* HfSc$_{2}$SrO$_{6}$ in P$\bar{3}$m1, no. 164: GGA-PBEsol static dielectric constant 19.2
* K$_{2}$TeI$_{4}$ in I4/mmm, no. 139: r²SCAN static dielectric constant 8.0
* MgIn2Te4 in P-42m: GGA-PBEsol (remark: doubtful) static dielectric constant 12.4
* ZnCdMg$_{2}$Te$_{3}$Se in Pmm2, no. 25: r²SCAN static dielectric constant 9.1
* Lu2ScBiO6 in R3: GGA-PBEsol static dielectric constant 25.9
* Cs$_{5}$H$_{3}$F$_{2}$ in C2/m, no. 12, (001) biaxial strain, ε$_{∥}$ = +2.4%, ε$_{⊥}$ = 0: r²SCAN static dielectric constant 10.1
* AgScS$_{2}$ in P3m1, no. 156: GGA-PBEsol static dielectric constant 18.3
* Al$_{4}$PAs$_{2}$Sb in P$\bar{4}$m2, no. 115: GGA-PBEsol (remark: doubtful) static dielectric constant 12.0
* C in Fd-3m, -1.5% biaxial strain in the (110) plane: GGA-PBEsol static dielectric constant 5.8 [expt.: unstrained C (diamond, Fd-3m): static permittivity 5.5 (298 K)]
* NaLiSn2Cl6 in R3: GGA-PBEsol static dielectric constant 16.7
* Zn$_{2}$P$_{2}$O$_{7}$ in C2/c, no. 15: r²SCAN static dielectric constant 8.1 [expt.: static permittivity 7.5 (α, ceramic, microwave frequency)]
* HfBaN$_{2}$ in I$\bar{4}$2d, no. 122: GGA-PBEsol static dielectric constant 15.7
* PbIrZrLi in F$\bar{4}$3m, no. 216: GGA-PBEsol static dielectric constant 30.1
* Li2CaMgBr6 in R3: r²SCAN static dielectric constant 9.2
* Al$_{2}$SrO$_{4}$ in C2, no. 5, under biaxial strain of +1.5% in the (010) plane: GGA-PBEsol static dielectric constant 11.8
* Ga2AlInP4 in Cm: GGA-PBEsol (remark: doubtful) static dielectric constant 13.9